## shorted BaTiO3 FeCAP (P4mm phase, (001) orientation) with SrO-terminated SrRuO3(001) on both sides, 17 cation planes thick, ending in TiO2, at -2.2% biaxial strain, cubic perovskite SrRuO3 strained to fit the film, abrupt single-domain model, at the interface that the polarization points away from
r²SCAN+rVV10 results
remark: not checked against measurements
areal density of Ti(film)–O(electrode) contacts: 6.6 per nm²
minimum distance between Ti in the film and O in the electrode: 2.08 Å
average Ti(film)–O(electrode) contact distance: 2.08 Å
areal density of O(film)–Sr(electrode) contacts: 26.6 per nm²
minimum distance between O in the film and Sr in the electrode: 2.65 Å
average O(film)–Sr(electrode) contact distance: 2.65 Å

## shorted PbTiO3 FeCAP (P4mm phase, (001) orientation) with SrO-terminated SrRuO3(001) on both sides, 17 cation planes thick, ending in TiO2, at -1% biaxial strain, cubic perovskite SrRuO3 strained to fit the film, abrupt single-domain model, at the interface that the polarization points toward
r²SCAN+rVV10 results
remark: not checked against measurements
areal density of Ti(film)–O(electrode) contacts: 6.8 per nm²
minimum distance between Ti in the film and O in the electrode: 1.82 Å
average Ti(film)–O(electrode) contact distance: 1.82 Å
areal density of O(film)–Sr(electrode) contacts: 27.1 per nm²
minimum distance between O in the film and Sr in the electrode: 2.94 Å
average O(film)–Sr(electrode) contact distance: 2.94 Å